{"formula": "In5N2P3", "sg": "Imm2", "xc": "DFT (PBEsol)", "lattice constant a [Å]": 3.883, "lattice constant b [Å]": 19.80, "lattice constant c [Å]": 5.423, "density [g/cm³]": 5.536, "mean distance to the nearest neighbour [Å]": 2.310}
{"formula": "ZnMgS2", "sg": "Cm", "case": "(001) in-plane biaxial strain of +1.2%", "xc": "r2SCAN meta-GGA", "lattice constant a [Å]": 6.859, "lattice constant b [Å]": 11.88, "lattice constant c [Å]": 6.293, "density [g/cm³]": 2.989, "mean distance to the nearest neighbour [Å]": 2.374, "shortest distance from Zn to its first shell of neighbours [Å]": 2.342}